First-principles data

Calculations on the adsorbed product of the step O-H* + Sb(NMe2)3 → O-Sb(NMe2)2* + HNMe2 on silanol-terminated SiO2 (α-cristobalite, (101) face) with 4.9 single ≡Si–OH sites per nm² (areal coverage of 0.61 per square nanometer) with r²SCAN on r²SCAN+rVV10 geometries (remark: the product may have lower forms) yield a shift of the vacuum level by the adsorbate (relative to the adsorbate-free surface) of -0.64 eV.

Calculations on the adsorbed product of the step Zr(NMe2)4 → Zr(NMe2)3* + NMe2* on bare wurtzite ZnO(10-10) (coverage 0.75 per nm²) with r²SCAN on r²SCAN+rVV10 geometries (remark: the product may have lower forms) yield a shift of the vacuum level by the adsorbate (relative to the adsorbate-free surface) of -1.11 eV.

With r²SCAN on r²SCAN+rVV10 geometries, we obtain for intact adsorbed MoF6 on bare (111) surface of cubic bixbyite In2O3 (areal coverage of 0.56 per square nanometer) (remark: partly dissociated, with a bond stretched by over 18%; at best metastable, as a reacted form is lower; a bond of the surface opens) a shift of the vacuum level by the adsorbate (relative to the adsorbate-free surface) of 0.87 eV.

With r²SCAN on r²SCAN+rVV10 geometries, we obtain for the adsorbed product of the step O-H* + Zr(NMe2)4 → O-Zr(NMe2)3* + HNMe2 on hydroxylated hexagonal La2O3(0001), with 10.0 OH per nm² (coverage 0.83 per nm²) (remark: one of several forms of this termination; the surface is metastable, as it has a lower form; the product may have lower forms) a shift of the vacuum level by the adsorbate (relative to the adsorbate-free surface) of 0.80 eV.

With r²SCAN on r²SCAN+rVV10 geometries, we obtain for reacted SiCl4 (split into Cl3Si (on Ga and N) and Cl (on Ga)) on clean GaN(10-10) (areal coverage of 1.01 per square nanometer) (remark: other products may be lower) a shift of the vacuum level by the adsorbate (relative to the adsorbate-free surface) of 0.36 eV.

With r²SCAN on r²SCAN+rVV10 geometries, we obtain for reacted 2,2,6,6-tetramethyl-3,5-heptanedione (enol) (inserted into a surface Si-N bond) on amorphous Si3N4 with 4.3 NH2 and 4.3 NH per nm² (coverage 0.43 per nm²) (remark: one small patch, and a learned potential made the glass; the surface is metastable, as it has a lower form; other products may be lower) a shift of the vacuum level by the adsorbate (relative to the adsorbate-free surface) of 0.19 eV.

Calculations on intact adsorbed AlCl3 on a-Si2N2O terminated by NH2 (1.7 nm⁻²), OH (3.4 nm⁻²) and NH (3.4 nm⁻²) (areal coverage of 0.85 per square nanometer) with r²SCAN on r²SCAN+rVV10 geometries (remark: one small patch, and a learned potential made the glass; the surface is metastable, as it has a lower form; a bond of the surface opens) yield a shift of the vacuum level by the adsorbate (relative to the adsorbate-free surface) of 1.68 eV.

With r²SCAN on r²SCAN+rVV10 geometries, we obtain for the adsorbed product of the step O-H* + Si2Cl6 → O-Si(SiCl3)Cl2* + HCl (SiCl3 = trichlorosilyl) on Si0.5Ge0.5(100) with all dimers as OH–Si–Ge–H, alternating in orientation along the row (areal coverage of 0.82 per square nanometer) (remark: one random arrangement of the alloy; the product may have lower forms) a shift of the vacuum level by the adsorbate (relative to the adsorbate-free surface) of 0.30 eV.

Calculations on intact adsorbed HfCp2Cl2 on hydroxylated monoclinic ZrO2(-111) surface (4.5 bridging OH/nm²) (areal coverage of 0.75 per square nanometer) with r²SCAN on r²SCAN+rVV10 geometries (remark: partly dissociated, with a bond stretched by over 18%; at best metastable, as a reacted form is lower; a bond of the surface opens) yield a shift of the vacuum level by the adsorbate (relative to the adsorbate-free surface) of 0.19 eV.

Calculations on intact adsorbed MoO2Cl2 on clean InP(110) (areal coverage of 0.68 per square nanometer) with r²SCAN on r²SCAN+rVV10 geometries yield a shift of the vacuum level by the adsorbate (relative to the adsorbate-free surface) of 0.44 eV.

Calculations on intact adsorbed BMe3 on dimerized Si(100) (2×1) fully covered by OH/H pairs, one per dimer, with the OH groups in line along one side of the row (areal coverage of 0.85 per square nanometer) with r²SCAN on r²SCAN+rVV10 geometries (remark: the surface is metastable, as it has a lower form) yield a shift of the vacuum level by the adsorbate (relative to the adsorbate-free surface) of 0.46 eV.

With r²SCAN on r²SCAN+rVV10 geometries, we obtain for reacted EtSH (split into C2H5S (on Al) and H (on O)) on Al2O3(1-102) (α phase, hydroxylated, terminal OH: 4.1 nm⁻², bridging OH: 4.1 nm⁻²) (areal coverage of 0.82 per square nanometer) (remark: other products may be lower) a shift of the vacuum level by the adsorbate (relative to the adsorbate-free surface) of -0.15 eV.